At the PBEsol level, Ag substituting for Be (site 1 of 3) in Be3ZnTe4 (space group R3m) (1 in 12) shows a theoretical widest DOS gap near the Fermi level E_F of 1.458 eV and a theoretical electronic gap between occupied and empty levels of 0.000 eV.
Experimentally, Al2Te3 (hexagonal, P63mc) has a band gap of 2.3 eV. At the r2SCAN+D3(BJ) level, aluminum telluride (Al₂Te₃) (space group R3) shows a theoretical widest DOS gap near the Fermi level E_F of 1.031 eV and a theoretical electronic gap between occupied and empty levels of 1.031 eV.